Calculated properties

crystal	system	functional	remark	result
ZnEt2 adsorbed on chlorinated monoclinic HfO2(-111), with 2.3 terminal Cl and 6.9 bridging Cl per nm²	not dissociated, surface concentration 0.76E14 cm-2	ωB97M-V//r2SCAN+rVV10	not checked against measurements	adsorption energy (negative if bound) -0.62 eV
hydroxylated α-cristobalite SiO2(101) with 4.9 single silanols per nm²	reaction O-GaMe2* + H2O + H2O → O-GaMe(OH)* + CH4 + H2O (co-reactant's ligand exchange; following O-H* + GaMe3 → O-GaMe2* + CH4; the grafted Ga is bonded to one O and one OH of the surface), surface cell area 1.63 nm²	HSE06-D3(BJ)//r2SCAN+rVV10	r2SCAN+rVV10 missed its lab check on barriers	activation barrier (from the adsorbed state) 1.28 eV; transition-state energy (relative to the separated reactants) -0.28 eV; reverse barrier (from the adsorbed products) 1.84 eV
Mo(110) (clean surface)	methoxo(methyl)bis(methylcyclopentadienyl)hafnium adsorbed, 1.12 nm² surface unit cell	transition-state theory on rev-vdW-DF2//r2SCAN+rVV10	this method missed its lab check on desorption; crowded by its periodic images; the adsorbed molecule has a nearly broken bond	Arrhenius activation energy of molecular desorption (250 °C) 2.54 eV; log10 of the rate constant of molecular desorption in s⁻¹ (150 °C) -9.2; log10 of the rate constant of molecular desorption in s⁻¹ (250 °C) -3.4; log10 of the rate constant of molecular desorption in s⁻¹ (350 °C) 0.5; log10 of the rate constant of molecular desorption in s⁻¹ (450 °C) 3.3
amorphous InGaZnO4 of low density (5.24 g/cm³)	In atom (neighbours O at 2.10, 2.14, 2.16, 2.21, 2.32 and 2.33 Å; nearest metal In at 3.09 Å; 4.49 Å from the defect) at an O vacancy holding two H (charge +1; as two H on metals; the missing O was bonded to 2 In and 2 Zn; nearest metals In at 2.0 Å, In at 2.2 Å, Zn at 2.2 Å, Zn at 2.3 Å and Ga at 3.4 Å)	r2SCAN meta-GGA	a learned potential made the glass; this form is never the stable one in HSE06	net s spin on the atom (in its PAW sphere) -0.002 electrons; net p spin on the atom (in its PAW sphere) 0.001 electrons; net d spin on the atom (in its PAW sphere) 0.004 electrons
Si(100)-(2×1), with one H on each dimer atom	reaction Si-H* + SiH3(NiPr2) → Si-SiH3* + HNiPr2 (ligand exchange on a hydrogen-ended surface), 1.18 nm² cell	transition-state theory on HSE06-D3(BJ)//r2SCAN+rVV10	not checked against measurements	log10 of the rate constant of crossing the barrier in s⁻¹ (from the adsorbed state, 100 °C) -0.9; log10 of the rate constant of crossing the barrier in s⁻¹ (from the adsorbed state, 200 °C) 1.9; log10 of the rate constant of crossing the barrier in s⁻¹ (from the adsorbed state, 300 °C) 3.7; log10 of the rate constant of crossing the barrier in s⁻¹ (from the adsorbed state, 400 °C) 4.9
Ru(0001) (clean surface)	reaction Ru(dmbd)(CO)3 → C9H9O3Ru* + H* (by C-H scission; Ru(dmbd)(CO)3 = tricarbonyl(2,3-dimethylbutadiene)ruthenium) at a full inhibitor layer of acetylacetone (enol) (bound by Hacac → C5H7O2* + ½ H2; 2.5 per nm²), 1.57 nm² surface unit cell, gas-phase pressure of 10 Pa	transition-state theory on r2SCAN+rVV10	not checked against measurements; a product has no bond to the surface, and might desorb; an unconfirmed saddle; its electronic state is in doubt; with estimated vibrations	log10 of the reverse rate constant in s⁻¹ (250 °C) 7.0
fluorinated α-Al2O3(0001) with 10.2×10¹⁴ F/cm²	reaction AlBr* + 2 F* → Al vacancy + AlF2Br(g) at a top Al atom (originally bonded to 3 F and 3 O), rebuilt surface geometry, in-plane cell area 1.37 nm²	HSE06-D3(BJ)//r2SCAN+rVV10	not checked against measurements; the starting site has a lower form; the surface has many rebuilt forms, and lower ones may exist	desorption energy of the etch product 4.62 eV